Computed values

As in Si(001) at +3.5% strain under Ga at Δμ = −0.65 eV by r2SCAN meta-GGA => surface energy 1.40 J/m², clearing potential -0.484 eV, distance to a phase boundary 0.17 eV, segregation energy -1.48 eV
Ge in Si(001) under I at Δμ = −0.45 eV by r2SCAN meta-GGA => surface energy 0.798 J/m², clearing potential -1.11 eV, mean surface stress -0.545 N/m, distance to a phase boundary 0.54 eV, segregation energy -0.0243 eV